Computed values

According to PBE0-D3(BJ), the gas-phase reaction PH2Et → PH2 + Et has a length of the P-C bond to the dissociating ligand before dissociation of 1.852 Å, a total Wiberg-Mayer bond order to the leaving ligand of 1.00, a relaxed force constant of the cleaved bond, before cleavage of 273 N/m, a Σq_Bader over the atoms of the leaving ligand, reactant state of -0.44 e and an electronic dissociation energy with fragments kept at their geometries in the reactant of 337 kJ mol⁻¹.
At the PBE0-D3(BJ) level, the gas-phase reaction PEt2 → PEt + Et shows a length of the P-C bond to the dissociating ligand before dissociation of 1.847 Å, a total Wiberg-Mayer bond order to the leaving ligand of 1.00, a relaxed force constant of the cleaved bond, before cleavage of 274 N/m, a Σq_Bader over the atoms of the leaving ligand, reactant state of -0.48 e and an electronic dissociation energy with fragments kept at their geometries in the reactant of 319 kJ mol⁻¹.